With harmonic transition-state theory on r2SCAN+rVV10//rev-vdW-DF2, we obtain for Ru(PF₃)₅(ads) → Ru(PF₃)₄(ads) + PF₃(ads) on I-covered Ru(0001), initial I coverage 2.5 atoms nm⁻² (simulation cell of 1.59 nm² in the surface plane) (remark: the same calculation in rev-vdW-DF2 missed its lab check on clean surfaces' barriers; the layer has a lower arrangement that the search missed; the search may have missed a lower arrangement of the layer; the saddle is mainly another motion than the bond's breaking; may be too fast, as any rise to the separated fragments isn't counted; a reactant or product has no intact minimum; further bonds break past the saddle) a log10 of the forward rate constant in s⁻¹ at 200 °C of 8.0, a log10 of the forward rate constant in s⁻¹ at 300 °C of 8.6, a log10 of the forward rate constant in s⁻¹ at 400 °C of 9.0 and a log10(reaction probability per collision from the gas) at 300 °C, site blocking by the layer ignored of -1.4.